{"formula": "zinc-blende AlP", "sg": "F-43m", "xc": "vdW-DF-cx", "volume [Å³/atom]": 20.6}